DFT results

[r2SCAN] BaGaSi in P-6m2: C_abs/V of a small sphere in water (400–700 nm) = 12 μm²/μm³, C_abs/V of a small sphere in water (700–1350 nm) = 7.6 μm²/μm³
[HSE06] Ca2Cu2US5 in C2/m: calculated Eg (direct) = 1.82 eV
[r2SCAN+rVV10] La2YScO in P4/mmm: mean Bader charge on lanthanum atoms = 0.50 e, mean Bader charge on yttrium atoms = 0.73 e, mean Bader charge on scandium atoms = -0.22 e, mean Bader charge on oxygen atoms = -1.50 e
[r2SCAN] Sc3RhPd2Ga3 in P-62m: elastic tensor component C11 = 202 GPa, elastic tensor component C12 = 104 GPa, elastic tensor component C13 = 99.3 GPa, elastic tensor component C33 = 129 GPa, elastic tensor component C44 = 49.9 GPa